First-principles data

According to HSE06 on r2SCAN geometries, an O atom (neighbours Ga at 2.02 Å (which has 5 O), In at 2.08 Å (5 O), In at 2.10 Å (5 O), Zn at 2.40 Å (5 O); 2.55 Å from the defect) at an O vacancy holding one H (charge -1; as H on metal; the missing O was bonded to 1 In, 1 Ga and 1 Zn; nearest metals In at 1.6 Å, Ga at 1.7 Å, Zn at 2.5 Å, Zn at 2.7 Å and Ga at 3.7 Å) in InGaZnO4 in the amorphous state (remark: such values missed their lab check; a learned potential made the glass; metals trap two of the electrons, and in HSE06 such forms are almost never as stable as charge +1) has a ¹⁷O quadrupole coupling constant (C_Q) of 4.21 MHz and a ηQ of 0.04.